the reaction CHCHC(CC)CHCHCC* + O* → CCHC(CC)CHCHCC* + OH* on Ru(0001)
functional: RPBE//rev-vdW-DF2
ΔE‡ from the separately adsorbed reactants: 1.36 eV

the reaction Al(CH3)2* + WCl5* → Al(CH3)2Cl* + WCl4* on W(110)
functional: optB88-vdW//rev-vdW-DF2
remark: the same calculation in rev-vdW-DF2 missed its lab check; close to its periodic image, so may depend on the cell's size; only an estimate, as no saddle converged; further bonds break past the saddle
ΔE‡ from the separately adsorbed reactants: 0.08 eV

step in which adsorbed Rh(C2H5)Cl2 and adsorbed H react to give adsorbed RhCl2 and adsorbed C2H6 on Rh(111)
functional: rev-vdW-DF2
remark: this method missed its lab check
ΔE‡ from the separately adsorbed reactants: 0.77 eV

the reaction RuCl2(CO)3* + Si* → RuCl(CO)3* + SiCl* on Ru/Si-terminated CsCl-type RuSi(110)
functional: rev-vdW-DF2
remark: this method missed its lab check
ΔE‡ from the separately adsorbed reactants: 0.40 eV

the reaction CH3N(CH3)CHCN(CH3)CH3* + O* → CH3N(CH2)CHCN(CH3)CH3* + OH* on Co(0001)
functional: optB88-vdW//rev-vdW-DF2
remark: the same calculation in rev-vdW-DF2 missed its lab check
ΔE‡ from the separately adsorbed reactants: 1.38 eV

surface reaction between Zn(C2H5)* and MoO2F2* giving Zn(C2H5)F* and MoO2F* on molybdenum (110)
functional: rev-vdW-DF2
remark: this method missed its lab check; only an estimate, as no saddle converged
ΔE‡ from the separately adsorbed reactants: 0.48 eV

Ti(CH3)(NH)Cl3* + H* → Ti(NH)Cl3* + CH4* on TiN(100) (N/Ti termination)
functional: r²SCAN+rVV10//rev-vdW-DF2
remark: the same calculation in rev-vdW-DF2 missed its lab check
ΔE‡ from the separately adsorbed reactants: 1.18 eV

reaction between surface-bound TaNI4 and one hydrogen adatom to give TaNI3 and HI, both adsorbed, on the N-terminated (10-11) face of epsilon-phase TaN
functional: r²SCAN+rVV10//rev-vdW-DF2
remark: the same calculation in rev-vdW-DF2 missed its lab check; only an estimate, as no saddle converged
ΔE‡ from the separately adsorbed reactants: 2.63 eV